SrAg$_{2}$(110) slab (space group Imma), 10.3 Å film by DFT (PBE) -> mean distance to the nearest neighbour 2.965 Å, distance between the film's outermost nuclei 9.512 Å, shortest distance between two atoms 2.796 Å
Al4PAs3 (space group Cm), (010) surface, 6.0 Å film by DFT (r2SCAN) -> mean distance to the nearest neighbour 2.387 Å, distance between the film's outermost nuclei 4.415 Å, shortest distance between two atoms 2.300 Å